Calculated properties

## Zr2Al2O7 with an amorphous structure, one He atom, at the minimum-energy site of one simulation cell, centre 2.18 Å from the closest atom of the guest-free glass, closest contact He···O = 2.32 Å
PBE0-D3(BJ) on r2SCAN+rVV10 geometries results
remark: not checked against measurements; a learned potential made the glass
solution energy (relative to the free gas, negative if bound): 0.48 eV

## SiCO glass without hydrogen (carbon content 9 at.%, represented by Si42C10O64), one H2 molecule, at the minimum-energy site of one simulation cell, centre 3.05 Å from the closest atom of the guest-free glass, closest contact H···O = 2.75 Å
r2SCAN+rVV10 results
remark: not checked against measurements; the glass is a bond-switching model
solution energy (relative to the free gas, negative if bound): -0.12 eV
zero-point vibrational energy (ZPVE) correction to the solution energy: 0.05 eV

## Pd2Si [P-62m], F at a vacancy trap on the Si sublattice, the lowest of the inequivalent Si sites, F next to 1 Si, host Si displaced off the lattice sites, including the vacancy's formation, F taken from HF with release of H2, removed Si referred to the pure element
PBEsol on rescaled r2SCAN geometries results
remark: not checked against measurements
heat of solution without zero-point correction: 4.21 eV
E_sol incl. r2SCAN ZPE: 4.14 eV

## densified vitreous SiO2, one CO2 molecule, at the minimum-energy site of one simulation cell, centre 2.53 Å from the closest atom of the guest-free glass, closest contact C···O = 2.66 Å
rev-vdW-DF2 on r2SCAN+rVV10 geometries results
remark: not checked against measurements; the glass is a bond-switching model
solution energy (relative to the free gas, negative if bound): -0.04 eV

## Ti2CN [I41/amd], substitutional aluminum impurity at the titanium site, alloy with ordered site occupancies
RPBE on r2SCAN geometries results
remark: not checked against measurements
heat of solution of aluminum (references: bulk Al and bulk Ti): 2.16 eV

## amorphous Si4O5N2, one CO2 molecule, at one cell's lowest site, centred 2.58 Å from the nearest atom of the undisturbed glass, closest contact C to O 2.68 Å
r2SCAN+rVV10 results
remark: not checked against measurements; a learned potential made the glass; for the intact gas, which may also react with the glass
solution energy (relative to the free gas, negative if bound): -0.36 eV
zero-point vibrational energy (ZPVE) correction to the solution energy: 0.04 eV

## TiRu [Pm-3m], substitutional molybdenum impurity at the ruthenium site
PBEsol on r2SCAN geometries results
remark: not checked against measurements
heat of solution of molybdenum (references: bulk Mo and bulk Ru): 0.88 eV

## ScAl3 [Pm-3m], substitutional rhodium impurity at the aluminum site
optB86b-vdW on r2SCAN geometries results
remark: not checked against measurements
heat of solution of rhodium (references: bulk Rh and bulk Al): -1.21 eV

## TiB2 [P6/mmm], substitutional silicon impurity at the boron site, rich limits from the elemental reference phases or the onset of spontaneous vacancy formation, neglecting secondary compound phases
RPBE on r2SCAN geometries results
remark: not checked against measurements; may not be converged with the cell's size
solution energy of Si under Ti-rich conditions, relative to bulk Si: 1.46 eV
solution energy of Si under B-rich conditions, relative to bulk Si: 3.02 eV

## Sr atom inserted into amorphous SiO2, +1 charge state, Fermi level at the middle of the gap, averaged over supercells using the most stable site in each
PBEsol on r2SCAN geometries results
remark: not checked against measurements; a learned potential made the glass
heat of solution relative to bulk Sr: -0.98 eV
solution energy referenced to the isolated Sr atom: -2.79 eV

## an extra Li atom in amorphous Al2SiO5, charge 0, mean over cells' lowest sites
PBEsol on r2SCAN geometries results
remark: not checked against measurements; a learned potential made the glass; charge or spin leaves the guest in some cells
heat of solution relative to bulk Li: -0.61 eV
solution energy referenced to the isolated Li atom: -2.29 eV

## amorphous Al2O3, one Ar atom, at one cell's lowest site, centred 2.51 Å from the nearest atom of the undisturbed glass, closest contact Ar to O 2.69 Å
PBE0-D3(BJ) on r2SCAN+rVV10 geometries results
remark: not checked against measurements; a learned potential made the glass
solution energy (relative to the free gas, negative if bound): 0.71 eV

## Mo atom inserted into amorphous TiO2, +3 charge state, Fermi level at the middle of the gap, averaged over supercells using the most stable site in each
PBEsol on r2SCAN geometries results
remark: not checked against measurements; a learned potential made the glass; this method may prefer other sites
heat of solution relative to bulk Mo: -2.47 eV
solution energy referenced to the isolated Mo atom: -9.59 eV

## TiAlN2 [I41/amd], interstitial H, most stable site, H taken from H2 gas
PBEsol on rescaled r2SCAN geometries results
remark: not checked against measurements
heat of solution without zero-point correction: 2.31 eV
E_sol incl. r2SCAN ZPE: 2.46 eV

## an extra Ge atom in amorphous W2N, relaxed from the largest voids, mean over sites
PBEsol on r2SCAN geometries results
remark: not checked against measurements; a learned potential made the glass; the glass settled further at some sites
heat of solution relative to bulk Ge: 0.27 eV

## AlTa2C [P63/mmc], substitutional tungsten impurity at the aluminum site
RPBE on r2SCAN geometries results
remark: not checked against measurements
heat of solution of tungsten (references: bulk W and bulk Al): 1.37 eV